Computed values

## MnO + O⁺ + 2e⁻ channel in the electron ionization of gas-phase MnO₂
PBE0-D3(BJ)//ωB97X-D3(BJ) results
remark: not checked against measurements
0 K thermochemical limit for the reaction: 17.68 eV

## Si [Fd-3m], cleavage through a sheet of N on Si sites in the (111) plane, 1.95 N per nm² or 1 per 4 primitive cells of the plane, neutral cell, cut between atomic planes 2.36 Å apart
DFT (r2SCAN) results
traction at a rigid opening displacement of 2.2 Å: 2.51 GPa

## amorphous In-Ga-Zn oxide (In:Ga:Zn = 1:3:6), Ga atom (neighbours O at 1.83, 1.83 and 1.86 Å; H at 1.63 Å; nearest metal Zn at 3.02 Å; 1.63 Å from the defect) at an O vacancy holding one H (charge +1; as H on metal; the missing O was bonded to 1 Ga and 2 Zn; nearest metals Ga at 1.8 Å, Zn at 1.9 Å, Zn at 2.3 Å, Zn at 2.6 Å and Ga at 3.3 Å)
DFT (r2SCAN) results
remark: not checked against measurements; a learned potential made the glass; without the cell's charged background, about 0.2 eV higher per unit of positive charge; with the core hole its sign may differ
Ga 1s binding energy shift in the initial-state approximation, relative to the Ga mean in the pristine film: 0.69 eV
initial-state ΔBE(Ga 1s) vs. the same atom without the defect: 0.74 eV

## amorphous TiO₂ surface with an OH density of 4.1 nm⁻², reaction O-H* + Ru(EtCp)(dmpd) → O-Ru(EtCp)* + Hdmpd (Ru(EtCp)(dmpd) = (2,4-dimethylpentadienyl)(ethylcyclopentadienyl)ruthenium), surface cell area 1.46 nm²
optB88-vdW//r2SCAN+rVV10 results
remark: not checked against measurements; one patch of a glass that a learned potential made
reaction energy from the separated reactants to the adsorbed products: -1.62 eV
ΔE, separated reactants → separated products: 0.30 eV
by-product desorption energy: 1.92 eV